face-centered cubic Pd by DFT (PBEsol) (remark: doubtful) → single-crystal elastic constant C11 246.6 GPa, single-crystal elastic constant C12 187.1 GPa, VRH Poisson's ratio 0.383, isotropic aggregate VP 4.785 km s⁻¹; vs measured: C11 227.1 GPa (single crystal, 300 K), C12 176.04 GPa (fcc, single crystal, 300 K, adiabatic), Poisson's ratio 0.39 (fcc), longitudinal speed of sound 4372 m/s (polycrystal, 293 K)
O2Sn (space group P42/nmc), at the lattice parameters of ZrO2 by MACE-MPA-0 (machine-learned potential) → single-crystal elastic constant C11 235.7 GPa, single-crystal elastic constant C12 214.9 GPa, single-crystal elastic constant C13 46.87 GPa, single-crystal elastic constant C33 214.5 GPa, single-crystal elastic constant C44 -19.40 GPa
fcc W by DFT (PBEsol) (remark: doubtful: the cell is unstable against strain in DFT) → single-crystal elastic constant C11 92.48 GPa, single-crystal elastic constant C12 408.4 GPa, single-crystal elastic constant C44 -123.9 GPa
InPd5Sn (space group R3m) by PET-MAD-S 1.6 (machine-learned potential) → single-crystal elastic constant C11 137.1 GPa, single-crystal elastic constant C12 164.8 GPa, single-crystal elastic constant C13 89.91 GPa, single-crystal elastic constant C33 154.1 GPa, single-crystal elastic constant C44 -11.09 GPa